Calculated properties

Calculations on interstitial Ru in wurtzite AlN (P63mc) (charge +2) with PBEsol (partly with r²SCAN force constants) + T-matrix (remark: not checked against measurements; the defect's scattering is probably a little low; a charged defect's resonance can depend on the cell's size) yield a lowest resonant phonon-scattering frequency (sharp or broad, from the scattering phase shifts) of 5.9 THz.
With HSE06 (partly with r²SCAN force constants) + T-matrix, we obtain for an As interstitial defect (Asᵢ) in rock-salt magnesium oxide (charge state -1) (remark: not checked against measurements; the defect's scattering is probably a little low; a charged defect's resonance can depend on the cell's size) a lowest resonant phonon-scattering frequency (sharp or broad, from the scattering phase shifts) of 3.0 THz.
With PBEsol (partly with r²SCAN force constants) + T-matrix, we obtain for a substitutional Mn impurity (MnSi) in silicon-I (net charge: +1, number of unpaired electrons: 2) (remark: not checked against measurements; leaves out scattering by the defect's spin or reorientation; from a small supercell, whose images affect the defect strongly; sensitive to a small gap between the defect's levels) a lowest resonant phonon-scattering frequency (sharp or broad, from the scattering phase shifts) of 2.6 THz.
Calculations on Cu on C's site in 4H-SiC (P63mc) (4H polytype, quasi-cubic (k) C site, charge +3, Cu relaxed off the site) with HSE06 (partly with r²SCAN force constants) + T-matrix (remark: not checked against measurements; the defect's scattering is probably a little low; a charged defect's resonance can depend on the cell's size; from a small supercell, whose images affect the defect strongly) yield a lowest resonant phonon-scattering frequency (sharp or broad, from the scattering phase shifts) of 2.8 THz.
With r²SCAN + T-matrix, we obtain for an In dopant on a Si site (InSi) in β-silicon nitride (charge state -1) (remark: not checked against measurements; the defect's scattering is probably a little low; a charged defect's resonance can depend on the cell's size; this method makes the pure crystal's conductivity far too high) a lowest resonant phonon-scattering frequency (sharp or broad, from the scattering phase shifts) of 3.5 THz.
With HSE06 (partly with r²SCAN force constants) + T-matrix, we obtain for a substitutional Sr impurity (SrC) in cubic diamond (carbon) (net charge: +1, number of unpaired electrons: 3) (remark: not checked against measurements; leaves out scattering by the defect's spin or reorientation; from a small supercell, whose images affect the defect strongly) a lowest resonant phonon-scattering frequency (sharp or broad, from the scattering phase shifts) of 4.0 THz.
Calculations on a Sr dopant on a Ga site (SrGa) in beta-gallium oxide (C2/m) (charge state -1, on the octahedral gallium site) with r²SCAN + T-matrix (remark: not checked against measurements; the defect's scattering is probably a little low; a charged defect's resonance can depend on the cell's size) yield a lowest resonant phonon-scattering frequency (sharp or broad, from the scattering phase shifts) of 2.0 THz.
With r²SCAN + T-matrix, we obtain for a S dopant on an O site (SO) in alpha-alumina (charge-neutral) (remark: not checked against measurements) a lowest resonant phonon-scattering frequency (sharp or broad, from the scattering phase shifts) of 6.2 THz.
Calculations on F on P's site in zinc-blende BP (F-43m) (charge +1, 1 unpaired electron, F relaxed off the site) with PBEsol (partly with r²SCAN force constants) + T-matrix (remark: not checked against measurements; leaves out scattering by the defect's spin or reorientation; from a small supercell, whose images affect the defect strongly) yield a lowest resonant phonon-scattering frequency (sharp or broad, from the scattering phase shifts) of 4.2 THz.
Calculations on C on O's site in wurtzite ZnO (P63mc) (charge +3, 1 unpaired electron, C relaxed off the site, like an interstitial beside a vacancy) with HSE06 (partly with r²SCAN force constants) + T-matrix (remark: not checked against measurements; the defect's scattering is probably a little low; a charged defect's resonance can depend on the cell's size; leaves out scattering by the defect's spin or reorientation; rough, as an atom is too loosely held to be harmonic) yield a lowest resonant phonon-scattering frequency (sharp or broad, from the scattering phase shifts) of 0.62 THz.